Computed values

With HSE06, we obtain for LiZn2ScS4 (P3m1) a calculated minimum vertical gap between the valence and conduction bands of 3.40 eV. With r2SCAN+rVV10, we obtain for Bi2Pd4Se7 (C2/m) (treated as non-magnetic) a formation enthalpy of -0.25 eV per atom. Calculations on Ag2VCO2F6 (P-1) with r2SCANh yield a formation enthalpy of -2.09 eV per atom. With PBEsol, we obtain for Hf3Mn2GaN (Fd-3m) a formation enthalpy of -0.75 eV per atom. With r2SCAN, we obtain for Ti3Mn2H2 (I4/mmm) a maximum local moment m_max of 2.55 μ_B, a saturation magnetic polarisation J_s of 0.27 T and an absolute DOS spin polarization at E_F of 42 %. With r2SCAN, we obtain for W3Re2B4C3 (R3m) an incompressibility of 376 GPa. Calculations on BiGaO3 (C2/c) with r2SCAN yield a ρ of 9.03 g/cm3, a ΔE vs. competing phases of 62 meV/atom and a cohesive energy (E_coh) of 4.37 eV per atom. With r2SCAN, we obtain for CuGa2VN4 (Pm) a V/N of 11.9 Å3/atom. With r2SCAN, we obtain for LaMgNiN3 (Pmmn) a calculated VBM–CBM gap of 0.00 eV. With derived from r2SCAN and from the RPA on formation and cohesion (on r2SCAN's orbitals), we obtain for Zr2(CN2)N2 (P-3m1) an absolute difference between the RPA and DFT formation energies of 0.18 eV per atom. With r2SCAN, we obtain for the Li3CoH6(111) surface (C2/m) (treated as non-magnetic) an E_surf of 0.56 J m-2. Calculations on Mn2Cu3Ga (R-3m) with r2SCAN yield a G of 84 GPa and a Young's modulus (Y) of 206 GPa.